DFT results

formula  space group  case  theory  result
Au4Cu2Zn3  -  thin film exposing the (001) face, roughly 12 angstroms thick, using the ordered phase's crystallographic axes, outermost gold atoms replaced by palladium  vdW-DF-cx  work function 4.5 eV
trigonal In3Pd2  P-3m1, no. 164  substitutional hafnium impurity at the palladium site (HfPd), substituted fraction x = 1/12  WC  density of states within about 0.4 eV of the Fermi level 0.365 states/eV per atom
Zr2NiCu3Si4  P-4m2  Pd substituting for Cu (site 1 of 3), 1 in 12  GGA-PBEsol  density of states within about 0.4 eV of the Fermi level 0.279 states/eV per atom
FeSi-type AlPd  -  substitutional iridium impurity at the aluminum site (IrAl), substituted fraction x = 1/16  LDA  density of states within about 0.4 eV of the Fermi level 0.378 states/eV per atom